Computed values

amorphous Al2O3 with 7.2 OH/nm², MoO2Cl2 adsorbed on a full inhibitor layer of pyridine (bound by pyridine → pyridine*; 0.9 per nm²), 1.11 nm² periodic slab model / transition-state theory on HSE06-D3(BJ)//r2SCAN+rVV10 (remark: not checked against measurements; one patch of a glass that a learned potential made; the slab has a lower form; with estimated vibrations) / Arrhenius activation energy of molecular desorption (400 °C): 1.76 eV / log10 of the rate constant of molecular desorption in s⁻¹ (250 °C): 0.3 / log10 of the rate constant of molecular desorption in s⁻¹ (400 °C): 4.1 / log10 of the rate constant of molecular desorption in s⁻¹ (550 °C): 6.5
InGaZnO4 in the amorphous state, In atom (neighbours O at 2.08, 2.22, 2.23 and 2.36 Å; H at 1.72 Å; nearest metal Zn at 2.93 Å; 1.72 Å from the defect) at an O vacancy holding two H (charge 0; as two H on metals; the missing O was bonded to 1 In and 2 Ga; nearest metals Ga at 2.0 Å, Ga at 2.0 Å, In at 2.4 Å, Zn at 2.9 Å and Zn at 3.0 Å) / HSE06 ΔSCF on r2SCAN geometries (remark: not checked against measurements; a learned potential made the glass) / core-level In 3d binding-energy shift (relative to its element's mean in the defect-free film): 0.06 eV
indium phosphide (InP), Zr atom occupying an In lattice site, charge state +1, free-carrier scattering neglected, defect concentration 1 × 10²⁰ cm⁻³ / HSE06 (partly with r2SCAN force constants) + T-matrix and Boltzmann transport (remark: the same calculation in r2SCAN missed its lab check on dopants that give free carriers; the defect's scattering is probably a little low) / lattice thermal conductivity at 300 K (free paths limited by boundaries to 20 nm): 4.25 W/(m K) / lattice thermal conductivity at 300 K (free paths limited by boundaries to 100 nm): 9.98 W/(m K) / lattice thermal conductivity at 300 K (free paths limited by boundaries to 1000 nm): 20.5 W/(m K)
otherwise clean Si(001)-(2×1) with one subsurface P atom directly below the reaction site, reaction H* + H* → H2(g) (recombinative desorption) at neighbouring atoms of two dimers in one row (Si-H and Si-H), 2.36 nm² simulation cell / r2SCAN+rVV10 (remark: a bare dimer is flat rather than buckled in some state; its electronic state is in doubt) / H-H distance at the transition state (a bond that the reaction forms): 0.85 Å / Si-H distance at the transition state (a bond that the reaction breaks, shorter of two): 2.08 Å / Si-H distance at the transition state (a bond that the reaction breaks, longer of two): 2.10 Å / lower bound on the transition state's imaginary frequency: 214 cm-1
BLiPt3 (space group P-62m, no. 189), r²SCAN geometry / HSE06 + Boltzmann transport with a constant mean free path (remark: the same calculation in r2SCAN missed its lab check; so anisotropic that a polycrystal's value can lie far from the mean) / apparent carrier density from the size of the mean Hall coefficient at 295 K: 3.16 ×10²² cm⁻³ / Hall mobility at 295 K per nm of mean free path: 1.49 cm²/(V s)
gaseous TiOF, name: fluorooxotitanium / ωB97M-V//ωB97X-D3(BJ) (remark: not checked against measurements; a ground state's spin is unsure) / adiabatic electron affinity: 1.31 eV / anion vertical detachment energy: 1.37 eV
substitutional B on Si sites at the (110) twin boundary of MnP-type NiSi, areal solute density 1/0.68 nm⁻² / DFT-PBEsol (remark: not checked against measurements; the fracture surfaces are metastable) / Rice-Wang change in the work of separation per solute atom (negative if embrittling) (solute left where the cleavage finds it): -0.19 eV
splitting of adsorbed SiH2F into adsorbed SiH2 and one fluorine adatom on the silicon-terminated (10-11) plane of hexagonal MoSi2 / harmonic transition-state theory on rev-vdW-DF2 (remark: this method missed its lab check on barriers; the surface itself rearranges; a pose with a barely broken bond is lower; further bonds break past the saddle) / log10 of the forward rate constant in s⁻¹ (200 °C): 11.9 / log10 of the forward rate constant in s⁻¹ (300 °C): 12.0 / log10 of the forward rate constant in s⁻¹ (400 °C): 12.1